Computed values

trigonal titanium zirconium vanadium sulfide TiZrVS<sub>6</sub> (P3m1, #156), cell parameters taken from HfZrVS<sub>6</sub> by LDA => total magnetic moment per atom 0.1 μ_B/atom
trigonal VPt<sub>2</sub>SSe<sub>5</sub> (P3m1, #156), ferromagnetic (0001) planes stacked antiferromagnetically by rVV10 => total magnetic moment per atom 0.0 μ_B/atom